Computed values

Within HLE16, cubic SnS2 (No. 227) (+3.6% shear, axes [001] and [110]) is found to have an average electron effective mass of 0.53 m₀.
Within HSE06, orthorhombic YBr3 (No. 59) is found to have an average electron effective mass of 0.93 m₀.